First-principles data

two-HF pathway for Si–O cleavage in the Si(OSiH$_3$)$_3$-OSiH$_3$ model of SiO$_2$ in aqueous solution, 1 M pre-complexed etchant, +3 explicit H2O, associative route | ωB97M-V/C-PCM//B3LYP-D4 (remark: this method missed its lab check) | Gibbs free energy of association of the separated reactants into the reactant complex at 25 °C: 41.7 kJ/mol | free energy of TS1 (Si–F formation with H transfer) relative to the isolated reactants at 25 °C: 77.7 kJ/mol | free-energy difference at 25 °C (first intermediate, an adduct, minus separated reactants): 77.6 kJ/mol | G(INT2, adduct) − G(separated reactants) at 25 °C: 57.1 kJ/mol | ΔG(INT3, adduct) vs. separated reactants at 25 °C: 60.4 kJ/mol | G$_{rel}$ of the 3rd TS (Si-O bond-breaking step, T = 25 °C, zero at isolated reactants): 60.2 kJ/mol
a single Mo adatom at an A step (with a square microfacet) of Re(0001) | PBEsol (remark: the same calculation in r2SCAN+rVV10 missed its lab check on metal adatoms) | adsorption energy at the step foot, relative to the free atom (negative = bound): -7.115 eV